wurtzite boron nitride, biaxial ε∥ = +2%, (11-20) plane | non-SCC DFTB (tight binding) | strain energy 10.68 meV atom⁻¹ | average in-plane stress (tensile positive) 12.73 GPa
BiSbTe3 (R3m), +1.5% [11-20]/[1-100] shear strain | LDA | strain energy 0.732 meV atom⁻¹ | stress in shear 0.483 GPa
Ba2ZrTiO6 (P4/mmm), biaxial ε∥ = -2%, (001) plane | GGA-PBE (remark: doubtful) | strain energy 12.52 meV atom⁻¹
cubic perovskite KNiF3 (Pm-3m), -0.75% biaxial strain in the (001) plane | MACE-MPA-0 (machine-learned potential) (remark: not the ground state) | strain energy 0.647 meV atom⁻¹ | average in-plane stress (tensile positive) -1.052 GPa